Simulation summary

formula & system & method & remark & ¹⁷O C_Q [MHz] \\
\hline
a-InGaZnO4 obtained at a quenching rate of 270 K ps⁻¹ & O atom (bonded to 2 Ga and 1 Zn at 1.85 to 1.95 Å), quenched structure 1, no defects & r2SCAN with semicore states & such values missed their lab check; a learned potential made the glass & 5.80 \\